{"compound": "Ge4 Hf1 N8 Si1", "space_group": "R3m, No. 160", "system": "+1.6% biaxial strain in the (10-10) plane", "method": "PBE+rVV10L", "E_strained − E_unstrained [meV atom⁻¹]": 6.818, "direction-averaged in-plane stress σip (positive for tension) [GPa]": 6.464}
{"compound": "Al3 As1 P2", "space_group": "P3m1, No. 156", "system": "+1% uniaxial strain along [0001], other dimensions held", "method": "PBEsol", "E_strained − E_unstrained [meV atom⁻¹]": 1.028, "σ (uniaxial, tension positive) [GPa]": 1.613}
{"compound": "wurtzite BAs", "space_group": "P63mc", "system": "+2.4% biaxial strain in the (0001) plane, other dimensions held", "method": "MACE-MPA-0 (machine-learned potential)", "E_strained − E_unstrained [meV atom⁻¹]": 18.91, "direction-averaged in-plane stress σip (positive for tension) [GPa]": 8.631}
{"compound": "Li1 Na3 Nb4 O12", "space_group": "C2, No. 5", "system": "+1.5% biaxial strain in the (001) plane, other dimensions held", "method": "r2SCAN", "E_strained − E_unstrained [meV atom⁻¹]": 5.018, "direction-averaged in-plane stress σip (positive for tension) [GPa]": 3.867}